Simulation summary

Ru(CH2CHCHCH2)(CO)3* → Ru(CO)3* + CH2CHCHCH2* on Ru(0001) with 1.9 CH2CHCHCH2/nm² preadsorbed (lateral cell area: 1.59 nm²) was studied in rev-vdW-DF2, where its d(Ru–C) at the transition state for the bond being cleaved equals 2.83 angstrom, its abs(ν_imag) at the TS, rigid slab equals 41 cm⁻¹, its net charge on the adsorbate at the saddle point (Bader partitioning) equals -1.49 e and its ZPE correction to E_a,fwd equals -0.03 eV.